Simulation summary

| formula | symmetry | case | experimental value | functional | remark | result |
|---|---|---|---|---|---|---|
| EuOH | R-3m | -3% biaxial strain in the (0001) plane | - | DFT (PBEsol) | - | lattice parameter a 3.702 Å; unit-cell edge length c 19.21 Å; density 7.383 g/cc; ⟨d_NN⟩ 2.264 Å; shortest bond length from O to its first coordination sphere 2.217 Å; largest O–ligand distance in the first coordination shell 2.389 Å |
| tetragonal Sc3Ir2Zn | #123 | - | - | DFT-LDA | - | atomic volume 16.3 Å^3/atom |
| orthorhombic In2Al2NP3 | #25 | uniaxial strain ε = -3% along [010] | - | vdW-DF-cx | - | computed direct gap E_g,dir 0.173 eV |
| rhombohedral Cr2MoRu | #166 | with the lattice vectors of Cr2MoFe | - | AM05 | - | density of electronic states g(E) within roughly 0.4 eV on either side of the Fermi level 1.472 states/eV per atom |
| rhombohedral Ni2PtAg3Bi6 | #148 | (0001) plane strained biaxially by +1%, remaining dimensions unchanged | - | DFT (PBEsol) | - | lowest q = 0 optical phonon frequency ν_opt (minus sign if imaginary) 53.61 cm⁻¹ |
| monoclinic ZnGe4O9 | #5 | - | - | HISS | - | atomic volume 11.3 Å^3/atom |
| trigonal ZnIr2Sn2 | #164 | with the lattice vectors of MgIr2Sn2 | - | r²SCAN+SOC | - | density of electronic states g(E) within roughly 0.2 eV on either side of the Fermi level 0.448 states/eV per atom |
| Ni5Ge | Cmmm | - | - | DFT (r2SCAN) | - | lowest q = 0 optical phonon frequency ν_opt (minus sign if imaginary) 165.1 cm⁻¹ |
| hexagonal BaAs | #189 | - | - | DFT (PBEsol) | - | elastic tensor component C33 53.93 GPa; elastic tensor component C44 22.68 GPa; Voigt-Reuss-Hill Poisson ratio ν_VRH 0.303; longitudinal wave velocity of the polycrystalline aggregate 3.443 km s⁻¹; isotropic aggregate V_S 1.829 km s⁻¹; θ_D from the mean sound velocity 186.4 K |
| rhombohedral ordered In0.8Al0.2P0.8Sb0.2 | #160 | - | - | AM05 | doubtful: it includes the strain energy of another functional's geometry | formation energy per atom -0.20 eV per atom |
| tetragonal BaMgAg | #139 | - | - | PET-MAD-S 1.6 (machine-learned potential) | - | atomic volume 31.2 Å^3/atom |
| scheelite-type SrWO4 | - | - | refractive index 1.8618 (at 589 nm, in the basal plane) | HSE06+BSE | - | binding energy of the lowest zero-momentum exciton 1.806 eV; excitation energy of the lowest-lying bright excitonic state 4.486 eV; refractive index at λ = 589 nm from the Bethe–Salpeter equation 1.954 |
| cubic SnC7 | #215 | - | - | DFT (PBEsol) | - | empirically estimated Vickers hardness 30.85 GPa; longitudinal wave velocity of the polycrystalline aggregate 10.25 km s⁻¹; isotropic aggregate V_S 6.217 km s⁻¹; θ_D from the mean sound velocity 1024 K |
| Ni2AuCd | P4/mmm | -0.5% uniaxial strain along [100] | - | DFT (PBEsol) | without LO-TO splitting | top zone-centre optical mode 231 cm⁻¹ |
| orthorhombic ordered Cd0.4Zn0.6S0.4Se0.6 | #44 | uniaxial strain ε = -1.5% along [010] | - | DD-PBE0 | - | computed energy band gap 2.07 eV |
| wurtzite ZnO | P63mc | +0.5% uniaxial strain along [1-100] | unstrained ZnO (P63mc): band gap 3.37 eV (300 K) | hybrid DFT (HSE06) | - | computed energy band gap 2.35 eV |
| monoclinic Cs2ZrCl4Br2 | #12 | - | - | DFT (PBEsol) | - | total (electronic + ionic) dielectric constant 8.5 |
| trigonal ZrNbGeS6 | #156 | - | - | rVV10 | - | atomic volume 21.0 Å^3/atom |
| trigonal Al6PAs4Sb | #156 | - | - | DFT (r2SCAN) | - | formation energy per atom -0.55 eV per atom |
| monoclinic ordered Mg0.25Hg0.25Zn0.25Cd0.25Te | #8 | - | - | GAM | - | computed energy band gap 0.40 eV |
| monoclinic Ag2CdGeSe2Te2 | #5 | uniaxial strain ε = -1% along [010] | - | BLYP | - | elastic strain energy 0.241 meV/atom; σ_uniaxial (tensile > 0) -0.235 GPa |
| rhombohedral V3Mo2 | #166 | uniaxial strain ε = -1.5% along [0001] | - | hybrid DFT (HSE06) | - | lowest q = 0 optical phonon frequency ν_opt (minus sign if imaginary) 209.4 cm⁻¹ |
| rhombohedral Ta2Mo3Ni | #166 | - | - | HSE03+SOC | - | computed energy band gap 0.00 eV |
| triclinic LaPtO4 | #2 | - | - | DFT (r2SCAN) | - | lowest q = 0 optical phonon frequency ν_opt (minus sign if imaginary) 42.97 cm⁻¹ |